When GeSe2 (Fdd2) is calculated with HSE06+D3, the calculated smallest direct band-gap energy Eg,dir is 2.52 eV, the calculated energy gap including spin-orbit interaction is 2.40 eV, the density is 4.58 g/cm3 and the E_compound − E_competing phases is 20 meV atom⁻¹. When GeSe2 (P21/c) is measured, the band gap is 2.5 eV (crystalline). When GeSe2 (amorphous) is measured, the optical gap is 2.2 eV (optical absorption). When GeSe2 (layered, α-GeS2 type, P21/c) is measured, the density is 4.39 g/cm³.
When SnVO4 (I41md) (element: O) is calculated with r2SCAN+U, the O vacancy formation energy E_vac at the surface is 2.75 eV.
When the (100) surface of Mg2MnIr5B2 (P4/mbm) is calculated with RPBE, the RPBE-calculated hydrogen adsorption energy ΔE_H* is -0.85 eV, the RPBE-calculated nitrogen adsorption energy ΔE_N* is -0.20 eV and the ΔE_H* − ΔE_N* (RPBE) is -0.65 eV.
We ran r2SCAN+rVV10 on Bi2Sn2Te5 (P-3m1) and found that its calculated electronic band gap is 0.59 eV.
We ran r2SCAN+rVV10 on Nb5GaSn2 (I4/mcm) (face: (0 0 1)) and found that its surface energy of the most stable (001) termination is 1.51 J m⁻² and its electron work function ϕ of the (001) facet in its energetically favoured termination is 4.53 eV.
When HgSn3SbAs (P21/m) is calculated with r2SCAN+rVV10, the shear modulus G is 21 GPa and the elastic modulus (E) is 55 GPa.
When BaGaN (Cmcm) is calculated with HSE06, the average volume per atom is 22.7 Å^3/atom.
When Ba3Bi5 (Fdd2) is calculated with r2SCAN, the density is 7.63 g/cm3, the E_compound − E_competing phases is -1 meV atom⁻¹, the cohesion energy is 3.08 eV atom⁻¹ and the N(EF) is 0.39 per eV per atom.
When an interstitial zinc atom (Zn_i) in Cu8Si (I4/mmm) is calculated with r2SCAN, the change in total magnetization of the cell upon insertion of one Zn atom is 0.00 Bohr magnetons.
We ran r2SCAN on Cu9Au2Ge (001) (P4/mmm) and found that its surface formation energy is 1.42 J m⁻².
We ran r2SCAN on NbNi3 (100) (Pmmn) (treated as non-magnetic) and found that its workfunction is 4.78 eV.
We ran r2SCAN+rVV10 on the (11-2) surface of Sr2Pd2Sb (C2/c) and found that its surface formation energy is 0.93 J m⁻².
We ran r2SCAN on Al48SnGe11O96 (C2/m) and found that its average volume per atom is 9.9 Å^3/atom.
When Au8(AsO4)7(PO4) (C2) is calculated with HSE06, the calculated electronic band gap is 3.74 eV.
When Cd31Be8RuTe40 (P1) is calculated with r2SCAN+rVV10, the bulk modulus B is 46 GPa.
When Sc2TaB6 (P6/mmm) is calculated with r2SCAN+rVV10, the density is 6.51 g/cm3, the E_compound − E_competing phases is -24 meV atom⁻¹, the cohesion energy is 7.04 eV atom⁻¹ and the N(EF) is 0.17 per eV per atom.